ωB97M-V//ωB97X-D3(BJ) predicts that gaseous (CH3)2NCH2C(O)CH3 (remark: not checked against measurements) has an adiabatic ionization energy of 7.63 eV.
ωB97M-V//ωB97X-D3(BJ) predicts that gaseous InCl2(OEt) (name: dichloro(ethoxo)indium) (remark: not checked against measurements; the ion is at best metastable) has an adiabatic ionization energy of 9.33 eV.
PBE0-D3(BJ)//ωB97X-D3(BJ) predicts that gaseous CoCl2(SMe2) (name: dichloro(dimethyl sulfide)cobalt) (remark: not checked against measurements; a ground state's spin is unsure) has an adiabatic ionization energy of 8.75 eV.
ωB97M-V//ωB97X-D3(BJ) predicts that gaseous CF3SF5 (name: trifluoromethylsulfur pentafluoride) (remark: not checked against measurements) has an adiabatic ionization energy (the cation is in loosely held pieces) of 10.28 eV and an anion vertical detachment energy of 3.94 eV.
B2GP-PLYP-D3(BJ)//ωB97X-D3(BJ) gives gaseous allyl (name: allyl radical) an adiabatic ionization energy of 7.97 eV and an adiabatic electron affinity of 0.47 eV.
r2SCAN-D4//ωB97X-D3(BJ) gives gaseous Hdmpd (name: 2,4-dimethyl-1,3-pentadiene) an adiabatic ionization energy of 7.56 eV.
B2GP-PLYP-D3(BJ)//ωB97X-D3(BJ) gives gaseous Cu(NH2)2 (name: diamidocopper) (remark: not checked against measurements) an adiabatic ionization energy (the cation is rearranged) of 7.05 eV.
r2SCAN-D4//ωB97X-D3(BJ) predicts that gaseous C2F5Cl (name: chloropentafluoroethane) has an adiabatic ionization energy of 11.44 eV.
r2SCAN-D4//ωB97X-D3(BJ) gives gaseous GeF2Cl2 (name: dichlorodifluorogermane) (remark: not checked against measurements) an adiabatic ionization energy of 11.80 eV, a vertical electron affinity of 0.41 eV, an adiabatic electron affinity of 2.01 eV and an anion vertical detachment energy of 3.67 eV.
ωB97M-V//ωB97X-D3(BJ) gives gaseous CrO2Me (name: methyldioxochromium) (remark: not checked against measurements) an adiabatic ionization energy (the cation is rearranged) of 7.61 eV.
PBE0-D3(BJ)//ωB97X-D3(BJ) gives gaseous ZrClBr (name: bromochlorozirconium) (remark: not checked against measurements) an adiabatic ionization energy of 7.17 eV and a vertical electron affinity of 1.25 eV.
ωB97M-V//ωB97X-D3(BJ) predicts that gaseous CoOI (name: iodooxocobalt) (remark: not checked against measurements; unsure, as CCSD(T) disagrees) has an adiabatic ionization energy (the cation is rearranged) of 9.22 eV.
CCSD(T)//ωB97X-D3(BJ) gives gaseous IrCl(OH) (name: chloro(hydroxo)iridium) (remark: not checked against measurements; a ground state's spin is unsure) an adiabatic ionization energy of 9.38 eV.
CCSD(T)//ωB97X-D3(BJ) gives gaseous CoOF2 (name: difluorooxocobalt) (remark: not checked against measurements; a large triples correction; lacks the spin-orbit correction) an adiabatic ionization energy of 12.28 eV.
ωB97M-V//ωB97X-D3(BJ) predicts that gaseous GeMe2(acac) (name: (acetylacetonato)dimethylgermanium) (remark: not checked against measurements) has an adiabatic ionization energy of 5.06 eV.
CCSD(T)//ωB97X-D3(BJ) gives gaseous CoF(NH2) (name: amidofluorocobalt) (remark: not checked against measurements; a ground state's spin is unsure) an adiabatic ionization energy of 9.32 eV.